HSE06 hybrid DFT predicts that the (110) surface of Mg3V2O8 (space group #64) (outermost layer O, subsurface half a layer of O and MgVO, from the bulk band edges) has an ionisation energy of 9.0 eV. HSE06 hybrid DFT gives the (110) surface of NdP5 (space group #11) (outermost layer NdP, subsurface P, from the bulk band edges) (remark: 4f levels left out) an ionisation energy of 4.7 eV. r2SCAN meta-GGA predicts that the (001) surface of ScGa7N8 (space group #8) (outermost layer Ga2N2, subsurface Ga2N2 and ScGaN2, from the bulk band edges) has an ionisation energy of 6.0 eV. HSE06 hybrid DFT predicts that the (001) surface of PtSnS4 (space group P2/m) (ending in S over S and PtSn, from the bulk band edges) has an ionisation energy of 6.5 eV. HSE06 hybrid DFT predicts that the (110) surface of Rb3YF6 (space group #225) (outermost layer 2 F, subsurface Rb3YF2, from the bulk band edges) has an ionisation energy of 8.9 eV. r2SCAN meta-GGA predicts that the (101) surface of LiGdCl4 (space group #88) (outermost layer Cl, subsurface Li, from the bulk band edges) has an ionisation energy of 8.1 eV. r2SCAN meta-GGA predicts that the (11-1) surface of Cu2Al2TeS3 (space group #5) (outermost layer Al, subsurface 2 S, from the bulk band edges) has an ionisation energy of 5.2 eV. r2SCAN+rVV10 predicts that the (101) surface of Ge5Te4Se (space group C2/m) (ending in Ge5Te4Se over Ge5Te4Se, from the bulk band edges) has an ionisation energy of 4.1 eV. r2SCAN meta-GGA gives the (110) surface of ferroelectric orthorhombic HfO2 (outermost layer 2 O, subsurface O, from the bulk band edges) an ionisation energy of 6.3 eV. r2SCAN+U predicts that the (10-1) surface of BaMoF6 (space group #2) (outermost layer F, subsurface F, F and BaMo, from the bulk band edges) has an ionisation energy of 7.1 eV. HSE06 hybrid DFT gives the (001) surface of monoclinic LuNiO3 (outermost layer half a layer of O, subsurface Ni, from the bulk band edges) an ionisation energy of 6.3 eV. r2SCAN meta-GGA gives the (001) surface of La3GaOS5 (space group #62) (outermost layer S, subsurface GaS, from the bulk band edges) an ionisation energy of 6.3 eV.